First-principles data

gas-phase dissociation n-C3F7OCH3⁻ (in loosely held pieces) → n-C3F7 + OCH3⁻, parent molecule: heptafluoropropyl methyl ether
functional: ωB97M-V//ωB97X-D3(BJ)
remark: not checked against measurements
E_diss at 0 K: 3.52 eV